Simulation summary

(100) facet of δ-ZnCl2, ligand transfer Cl* + H(Me2amd) → Me2amd* + HCl (Me2amd = N,N'-dimethylacetamidinate), which hands Me2amd to a top Zn atom (originally bonded to 4 Cl), 1.82 nm² slab cell by ωB97M-V//r²SCAN+rVV10 (remark: not checked against measurements; other bonds change too; the product has a lower form) → reaction energy (from the separated reactants to the separated products) 1.65 eV
bare Mo(110), reaction AlMe2(OiPr) → AlMe(OiPr)* + Me* (dissociative adsorption), 1.12 nm² cell by rev-vdW-DF2//r²SCAN+rVV10 (remark: not checked against measurements) → reaction energy (from the separated reactants to the product) -2.88 eV, reaction energy (from the separated reactants to the product, at the best site found) -3.05 eV
RuCl2(CO)2(a) → RuCl2(CO)(a) + CO(a) on chlorine-precovered ruthenium (0001) at 5.9 Cl nm⁻², 1.02 nm² cell by r²SCAN+rVV10//rev-vdW-DF2 (remark: this method puts whole depositions too far uphill; an adsorbed state may be short-lived) → reaction energy (each species adsorbed separately) -0.34 eV
*Al(CH3)2Cl + *TiF4 → *Al(CH3)2ClF + *TiF3 on Al-terminated Al3Ti(110) by r²SCAN+rVV10//rev-vdW-DF2 (remark: this method puts whole depositions too far uphill; an adsorbate has partly split; may include the slab's own magnetism) → reaction energy (each species adsorbed separately) 0.18 eV
Si(001) 2×1 surface, H-terminated away from the reaction site, with one Sb atom immediately beneath the site, reaction Cl* + H* → HCl(g) (recombinative desorption) at the two atoms of one dimer (Si-Cl and Si-H), in-plane supercell area 2.36 nm² by RPBE//r²SCAN+rVV10 (remark: not checked against measurements) → reaction energy (to the separated products) 1.58 eV, reaction energy (to the adsorbed products, before desorption) 1.72 eV, desorption energy of the gaseous product -0.14 eV
decomposition of adsorbed CCCCC to adsorbed CCC and adsorbed C2 on Ni/Si-terminated NiSi(111) by optB88-vdW//rev-vdW-DF2 (remark: not checked against measurements; the surface itself rearranges) → reaction energy (each species adsorbed separately) -0.45 eV
NiAl(110), terrace coverage 4.3 Cl/nm², etch step *AlCl2 + *Cl → AlCl3(g) (the Al is an adatom, and takes Cl from the terrace), 0.92 nm² slab cell by r²SCAN+rVV10 (remark: not checked against measurements) → reaction energy (to the separated products) 2.00 eV, reaction energy (to the adsorbed products, before desorption) -0.01 eV, desorption energy of the gaseous product 2.01 eV
elementary step cyclo[CCHCHCHCHCH]* → cyclo[CCCHCHCHCH]* + H* on the Ir(111) surface by rev-vdW-DF2 (remark: not checked against measurements) → reaction energy (each species adsorbed separately) 0.26 eV
conversion of TiI4* and H* to TiI3* and HI* on the Si-terminated (210) facet of TiSi (unit cell with b < c < a) by rev-vdW-DF2 (remark: this method puts whole depositions too far uphill) → reaction energy (each species adsorbed separately) 1.00 eV
SiH3SiH2SiH2* → SiH2SiH2* + SiH3* on Si-terminated Mo3Si(110) by optB88-vdW//rev-vdW-DF2 (remark: not checked against measurements; an adsorbate has partly split) → reaction energy (each species adsorbed separately) -0.79 eV
methylated amorphous SiO2 (a model of SiOCH), with 2.8 Si-CH3 and 1.4 OH per nm², reaction O-H* + SiH4 → O-SiH3* + H2, 1.45 nm² cell by optB88-vdW//r²SCAN+rVV10 (remark: not checked against measurements; one patch of a glass that a learned potential made; the slab may have a lower form) → reaction energy (from the separated reactants to the adsorbed products) -1.10 eV, reaction energy (from the separated reactants to the separated products) -1.04 eV, desorption energy of the gaseous product 0.06 eV
CNH(a) → CN(a) + H(a) on the Si-terminated (10-12) face of NbSi2 by optB88-vdW//rev-vdW-DF2 (remark: not checked against measurements) → reaction energy (each species adsorbed separately) 0.23 eV
the reaction TiH(NH2)Cl* → TiH(NH2)* + Cl* on N/Ti-terminated TiN(100) by r²SCAN+rVV10//rev-vdW-DF2 (remark: this method puts whole depositions too far uphill) → reaction energy (each species adsorbed separately) 1.03 eV
vitreous Si4O5N2, reaction Si-N + NH3 → Si-NH2 + H-N of one molecule with one Si-N bond, at one 1.84 Å bond picked for a low transition state and for a low product, with the attacked Si bonded to 3 O and 1 N, and the leaving N to 3 Si at angles of 110° and 142° to the bond by r²SCAN on r²SCAN+rVV10 geometries (remark: the same calculation in r2SCAN+rVV10 missed its lab check on reaction energies; a learned potential made the glass; the molecule falls apart with no barrier) → reaction energy (from the free gas and the empty glass, negative if favourable) -1.66 eV
amorphous Al2O3 with 7.2 OH per nm², reaction [C3H7O]* + MoO2Cl2 → Cl* + [C3H7O]MoO2Cl at a full inhibitor layer of isopropanol (bound by iPrOH + OH* → C3H7O* + H2O; 3.6 per nm²), 1.11 nm² cell by r²SCAN+rVV10 (remark: not checked against measurements; one patch of a glass that a learned potential made; the slab has a lower form) → reaction energy (from the separated reactants to the separated products) 0.24 eV
the reaction SiHF* → SiH* + F* on Ru/Si-terminated CsCl-type RuSi(110) by rev-vdW-DF2 (remark: not checked against measurements) → reaction energy (each species adsorbed separately) 0.76 eV
amorphous SiCN:H with a hydrogen content of 39 at.% (simulation cell Si36N22C28H54), reaction Si-H + HF → Si-F + H2 of one molecule with one Si-H bond, local environment of one 1.5 Å bond selected for an energetically low transition state: target Si linked to 1 H, 2 N and 1 C, outgoing H to 1 Si by PBE0-D3(BJ) on r²SCAN+rVV10 geometries (remark: the same calculation in r2SCAN+rVV10 missed its lab check on reaction energies; the glass is a bond-switching model) → reaction energy (from the free gas and the empty glass, with the by-product removed to the gas, negative if favourable) -1.43 eV
clean C54-TiSi2(001) surface, reaction [C4H9O3P]H* + Hf(NMe2)4 → [C4H9O3P]Hf(NMe2)3* + HNMe2 (Hf(NMe2)4 = tetrakis(dimethylamido)hafnium) at a full inhibitor layer of butylphosphonic acid (bound by BuPO3H2 → PC4H10O3* + H*; 3.8 per nm²), less one molecule per cell,, in-plane cell area 1.57 nm² by rev-vdW-DF2//r²SCAN+rVV10 (remark: not checked against measurements; a chelated product may be lower; the slab has a lower form) → reaction energy (from the separated reactants to the adsorbed products) -1.70 eV, reaction energy (from the separated reactants to the separated products) -1.73 eV
β-Si3N4(0001) with surface group densities of 6.0 nm⁻² (OH) and 6.0 nm⁻² (NH), reaction MoF6 → MoF5* + F* (opening one of the surface's Si-N bonds), in-plane cell area 1.50 nm² by rev-vdW-DF2//r²SCAN+rVV10 (remark: not checked against measurements; other bonds change too; the slab has a lower form) → reaction energy (from the separated reactants to the adsorbed products) 1.15 eV
the reaction AlH3Cl* + RhCl2* → AlH2Cl* + RhHCl2* on Al/Rh-terminated RhAl(110) by RPBE//rev-vdW-DF2 (remark: this method puts whole depositions too far uphill) → reaction energy (each species adsorbed separately) -0.19 eV
CHC(C)CHCHC* → CHCHC* + CHCC* on Si-terminated NiSi2(111) by rev-vdW-DF2 (remark: not checked against measurements; the surface itself rearranges) → reaction energy (each species adsorbed separately) 0.58 eV
splitting of AlH3(N(CH3)3)* into AlH3* and N(CH3)3* on the Al/Co termination of CoAl(110) by r²SCAN+rVV10//rev-vdW-DF2 (remark: this method puts whole depositions too far uphill; the slab's lower magnetic state isn't used) → reaction energy (each species adsorbed separately) 0.37 eV
a-HfO2 with a surface OH coverage of 6.7 per nm², reaction [C2H5O]* + HfCp(NMe2)3 → NMe2* + [C2H5O]Hf(C5H5)(NMe2)2 (HfCp(NMe2)3 = (cyclopentadienyl)tris(dimethylamido)hafnium) at a full inhibitor layer of ethanol (bound by EtOH + OH* → C2H5O* + H2O; 5.9 per nm²), in-plane cell area 1.19 nm² by rev-vdW-DF2//r²SCAN+rVV10 (remark: not checked against measurements; in the adsorbed product the ligand only bridges to the surface; one patch of a glass that a learned potential made) → reaction energy (from the separated reactants to the adsorbed products) 2.09 eV
reaction hfac* → CF3CCHC(CF3)O* + O* on Al-terminated θ-CuAl2(001), hfac: hexafluoroacetylacetonate by rev-vdW-DF2 (remark: not checked against measurements; the surface itself rearranges) → reaction energy (each species adsorbed separately) -1.23 eV